Compound & Space group & Case & Functional & Average DOS within approximately ±0.4 eV of the Fermi level [states/eV per atom] \\
\hline
SnSiGe & Pmma, No. 51 & 1 + 1 superlattice & RPBE & 0.136 \\